- first activated complex in the rupture of the Sc-O bond of the Sc2O3 model cluster Sc(OH)F(H2O)-OSc(OH)2(H2O) by the F⁻ anion in aqueous medium, 3 further explicit waters, etchant at 1 mol/L, a path on which the metal first binds the new group; at this point: Sc-F forms: ωB97M-V/SMD//B3LYP-D4 Wiberg bond index of the Sc–O bond to the leaving group 0.40, intrinsic atomic orbital partial charge on the central scandium atom 1.38 e, IAO charge on the leaving O -0.87 e, Sc-F Wiberg bond order (forming bond) 0.15
- first intermediate (INT1) of the Sc(OH)2(H2O)-OSc(OH)2(H2O) + HF2⁻ reaction in water (Sc–O bond cleavage, cluster model of Sc2O3), 3 further explicit waters, etchant at 1 mol/L, a path on which the metal first binds the new group; at this point: with the bond whole and a new group other than water on the metal: ωB97M-V/SMD//B3LYP-D4 Wiberg bond index of the Sc–O bond to the leaving group 0.37, intrinsic atomic orbital partial charge on the central scandium atom 1.36 e, IAO charge on the leaving O -0.86 e, Sc-F Wiberg bond order (new bond) 0.60